{"formula": "La₂Mg₄RhAu", "sg": "Amm2", "xc": "DFT (r2SCAN)", "Bader partial charge averaged over La sites [e]": 1.17, "Bader partial charge averaged over Mg sites [e]": 0.99, "Bader partial charge averaged over Rh sites [e]": -3.35, "Bader partial charge averaged over Au sites [e]": -2.94}
{"formula": "C₉H₁₃NO₂S", "sg": "P2₁", "xc": "r²SCAN+rVV10", "Bader partial charge averaged over C sites [e]": -0.01, "Bader partial charge averaged over H sites [e]": 0.09, "Bader partial charge averaged over O sites [e]": -1.40, "Bader partial charge averaged over N sites [e]": -1.44, "Bader partial charge averaged over S sites [e]": 3.16}
{"formula": "ScRhIrIn", "sg": "F4̄3m", "xc": "DFT (r2SCAN)", "Bader partial charge averaged over Sc sites [e]": 1.62, "Bader partial charge averaged over Rh sites [e]": -0.83, "Bader partial charge averaged over Ir sites [e]": -1.40, "Bader partial charge averaged over In sites [e]": 0.60}
{"formula": "Rb2KAlAs2", "sg": "Ibam", "xc": "r²SCAN+rVV10", "Bader partial charge averaged over Rb sites [e]": 0.73, "Bader partial charge averaged over K sites [e]": 0.72, "Bader partial charge averaged over Al sites [e]": 1.91, "Bader partial charge averaged over As sites [e]": -2.04}
{"formula": "Be₂SeS", "sg": "I4̄2d", "xc": "DFT (r2SCAN)", "Bader partial charge averaged over Be sites [e]": 1.66, "Bader partial charge averaged over Se sites [e]": -1.61, "Bader partial charge averaged over S sites [e]": -1.70}
{"formula": "Pt5Sn", "sg": "R32", "xc": "DFT (r2SCAN)", "Bader partial charge averaged over Pt sites [e]": -0.25, "Bader partial charge averaged over Sn sites [e]": 1.24}
{"formula": "Tl₂Bi₈S₁₃", "sg": "C2/m", "xc": "r²SCAN+rVV10", "Bader partial charge averaged over Tl sites [e]": 0.65, "Bader partial charge averaged over Bi sites [e]": 1.35, "Bader partial charge averaged over S sites [e]": -0.93}
{"formula": "CaSc₃S₄", "sg": "Cmmm", "xc": "DFT (r2SCAN)", "Bader partial charge averaged over Ca sites [e]": 1.41, "Bader partial charge averaged over Sc sites [e]": 1.65, "Bader partial charge averaged over S sites [e]": -1.59}
{"formula": "NiScF₅", "sg": "C2/c", "xc": "r²SCAN+U", "Bader partial charge averaged over Ni sites [e]": 1.53, "Bader partial charge averaged over Sc sites [e]": 2.27, "Bader partial charge averaged over F sites [e]": -0.76}
{"formula": "Mo2Be3B2", "sg": "C2/m", "xc": "DFT (r2SCAN)", "Bader partial charge averaged over Mo sites [e]": -0.27, "Bader partial charge averaged over Be sites [e]": 1.34, "Bader partial charge averaged over B sites [e]": -1.74}
{"formula": "SrLa₄Ag₅", "sg": "P4/mmm", "xc": "DFT (r2SCAN)", "Bader partial charge averaged over Sr sites [e]": 1.28, "Bader partial charge averaged over La sites [e]": 1.33, "Bader partial charge averaged over Ag sites [e]": -1.32}
{"formula": "PuSnCl5", "sg": "P21/m", "xc": "r²SCAN+rVV10", "Bader partial charge averaged over Pu sites [e]": 2.03, "Bader partial charge averaged over Sn sites [e]": 1.35, "Bader partial charge averaged over Cl sites [e]": -0.68}
{"formula": "Ca₂LaMn₂O₇", "sg": "Cmcm", "xc": "r²SCAN+U", "Bader partial charge averaged over Ca sites [e]": 1.59, "Bader partial charge averaged over La sites [e]": 2.15, "Bader partial charge averaged over Mn sites [e]": 1.90, "Bader partial charge averaged over O sites [e]": -1.30}
{"formula": "Zn₄As₂Se", "sg": "Cmcm", "xc": "DFT (r2SCAN)", "Bader partial charge averaged over Zn sites [e]": 0.65, "Bader partial charge averaged over As sites [e]": -0.88, "Bader partial charge averaged over Se sites [e]": -0.83}
{"formula": "K₅Pb₃As₃", "sg": "Pnma", "xc": "r²SCAN+rVV10", "Bader partial charge averaged over K sites [e]": 0.76, "Bader partial charge averaged over Pb sites [e]": -0.03, "Bader partial charge averaged over As sites [e]": -1.23}
{"formula": "Rb₂KNaCl₄", "sg": "Imma", "xc": "r²SCAN+rVV10", "Bader partial charge averaged over Rb sites [e]": 0.84, "Bader partial charge averaged over K sites [e]": 0.84, "Bader partial charge averaged over Na sites [e]": 0.90, "Bader partial charge averaged over Cl sites [e]": -0.86}
{"formula": "Ir₂PdZn₄", "sg": "I4/mmm", "xc": "DFT (r2SCAN)", "Bader partial charge averaged over Ir sites [e]": -0.83, "Bader partial charge averaged over Pd sites [e]": -0.42, "Bader partial charge averaged over Zn sites [e]": 0.52}
{"formula": "Sr₂AgAuSb₂", "sg": "P6̄m2", "xc": "r²SCAN+rVV10", "Bader partial charge averaged over Sr sites [e]": 1.45, "Bader partial charge averaged over Ag sites [e]": -0.40, "Bader partial charge averaged over Au sites [e]": -0.88, "Bader partial charge averaged over Sb sites [e]": -0.81}
{"formula": "AlOF", "sg": "P2₁/c", "xc": "DFT (r2SCAN)", "Bader partial charge averaged over Al sites [e]": 2.60, "Bader partial charge averaged over O sites [e]": -1.70, "Bader partial charge averaged over F sites [e]": -0.91}
{"formula": "BaY₂Mg₉", "sg": "R3̄m", "xc": "DFT (r2SCAN)", "Bader partial charge averaged over Ba sites [e]": 1.02, "Bader partial charge averaged over Y sites [e]": 1.17, "Bader partial charge averaged over Mg sites [e]": -0.37}
{"formula": "Sc₄Zr₂S₉", "sg": "P3̄c1", "xc": "DFT (r2SCAN)", "Bader partial charge averaged over Sc sites [e]": 1.86, "Bader partial charge averaged over Zr sites [e]": 1.99, "Bader partial charge averaged over S sites [e]": -1.27}
{"formula": "Ba3OsO6", "sg": "P-1", "xc": "DFT (r2SCAN)", "Bader partial charge averaged over Ba sites [e]": 1.57, "Bader partial charge averaged over Os sites [e]": 2.56, "Bader partial charge averaged over O sites [e]": -1.21}
{"formula": "CoGa₂Al₆", "sg": "P6̄2m", "xc": "DFT (r2SCAN)", "Bader partial charge averaged over Co sites [e]": -4.48, "Bader partial charge averaged over Ga sites [e]": -1.80, "Bader partial charge averaged over Al sites [e]": 1.35}
{"formula": "PdPt₂AuO₆", "sg": "Cmmm", "xc": "DFT (r2SCAN)", "Bader partial charge averaged over Pd sites [e]": 0.97, "Bader partial charge averaged over Pt sites [e]": 1.62, "Bader partial charge averaged over Au sites [e]": 0.95, "Bader partial charge averaged over O sites [e]": -0.86}
{"formula": "V15Ru", "sg": "Pm-3m", "xc": "DFT (r2SCAN)", "Bader partial charge averaged over V sites [e]": 0.12, "Bader partial charge averaged over Ru sites [e]": -1.82}
{"formula": "BiAlGeO₅", "sg": "Pbam", "xc": "DFT (r2SCAN)", "Bader partial charge averaged over Bi sites [e]": 2.04, "Bader partial charge averaged over Al sites [e]": 2.59, "Bader partial charge averaged over Ge sites [e]": 2.50, "Bader partial charge averaged over O sites [e]": -1.42}
{"formula": "V₂Pd₉Al", "sg": "P4/mmm", "xc": "DFT (r2SCAN)", "Bader partial charge averaged over V sites [e]": 1.29, "Bader partial charge averaged over Pd sites [e]": -0.47, "Bader partial charge averaged over Al sites [e]": 1.68}
{"formula": "K2GaCl4F", "sg": "P4/mmm", "xc": "r²SCAN+rVV10", "Bader partial charge averaged over K sites [e]": 0.87, "Bader partial charge averaged over Ga sites [e]": 1.86, "Bader partial charge averaged over Cl sites [e]": -0.70, "Bader partial charge averaged over F sites [e]": -0.80}
{"formula": "Rb₂NiPu₃O₁₂", "sg": "P1̄", "xc": "r²SCAN+U", "Bader partial charge averaged over Rb sites [e]": 0.92, "Bader partial charge averaged over Ni sites [e]": 1.45, "Bader partial charge averaged over Pu sites [e]": 2.76, "Bader partial charge averaged over O sites [e]": -0.97}
{"formula": "Ba₂HfAs₃", "sg": "Cmcm", "xc": "r²SCAN+rVV10", "Bader partial charge averaged over Ba sites [e]": 1.33, "Bader partial charge averaged over Hf sites [e]": 1.69, "Bader partial charge averaged over As sites [e]": -1.45}
{"formula": "FrPbSb", "sg": "C2/m", "xc": "r²SCAN+rVV10", "Bader partial charge averaged over Fr sites [e]": 0.71, "Bader partial charge averaged over Pb sites [e]": 0.11, "Bader partial charge averaged over Sb sites [e]": -0.82}
{"formula": "ScTiCu₄ZnAl", "sg": "P4/mmm", "xc": "DFT (r2SCAN)", "Bader partial charge averaged over Sc sites [e]": 1.52, "Bader partial charge averaged over Ti sites [e]": 1.36, "Bader partial charge averaged over Cu sites [e]": -1.00, "Bader partial charge averaged over Zn sites [e]": -0.19, "Bader partial charge averaged over Al sites [e]": 1.32}